Computed values

| Crystal | Symmetry | Method | Remark | Net moment [μB/atom] |
|---|---|---|---|---|
| VCu₂₃O₂₄ | P-1, No. 2 | r2SCAN+U | - | 0.04 |
| Ir₃Ho₂Dy₂ | I2₁3, No. 199 | DFT-r2SCAN | 4f moments left out | 0.00 |
| double perovskite RuLa₂LiO₆ | - | DFT-r2SCAN | - | 0.00 |
| triclinic MoZnO₄ | - | r2SCAN+U | - | 0.00 |
| CaTi5O11 | Pnma | r2SCAN+U | - | 0.00 |
| Hf₄C₃ | R-3m, No. 166 | DFT-r2SCAN | - | 0.00 |
| GaGeS₃ | P-31m, No. 162 | r2SCAN+rVV10 | - | 0.00 |
| Nb₄TaC₅ | Immm, No. 71 | DFT-r2SCAN | - | 0.00 |
| Au₇La₃Ge₄ | C2/m, No. 12 | DFT-r2SCAN | - | 0.00 |
| Cu₂Mg₂Ca | Cmmm, No. 65 | DFT-r2SCAN | - | 0.00 |
| Ta₂₄InY₇N₄₈ | Cm, No. 8 | r2SCANh | - | 0.00 |
| Ga₂Rh₂Sr | Fddd, No. 70 | DFT-PBEsol | - | 0.00 |